Q: What does HSEsol give for corundum-type Mg4Ta2O9 (biaxial ε_∥ = -1%, (11-20) plane)?
A: The calculated band gap is 5.76 eV.

Q: What does vdW-DF-cx give for the W-Pt compound W3Pt (#223) (biaxial ε_∥ = -1%, (001) plane)?
A: The density of states within about 0.2 eV of the Fermi level is 0.896 states/eV per atom.

Q: What does PET-MAD-S 1.6 (machine-learned potential) give for the hafnium selenide Hf2Se3 (#148)?
A: The volume is 23.0 Å³ per atom.

Task: estimate the DFT (r2SCAN) result for Pb2CN2Cl2 (#12).
Answer: transverse speed of sound in a polycrystal 1.610 km/s and elastic Debye temperature 193.4 K

Q: What does BEEF-vdW give for Y2Zr2Se3S3 (#6)?
A: The energy of formation is -1.67 eV per atom.

Q: What does hybrid DFT (HSE06) give for the tantalum vanadium nitride TaVN (#129)?
A: The calculated band gap is 0.00 eV.

Task: estimate the HSE06+BSE result for CsH3Cd2S2O10 (C2/m).
Answer: binding energy of the lowest direct exciton 0.832 eV and refractive index at 589 nm with excitons 1.753

Q: What does DFT (LDA) give for Ga4S3Se2Te (#8)?
A: The density of states within about 0.2 eV of the Fermi level is 0.173 states/eV per atom.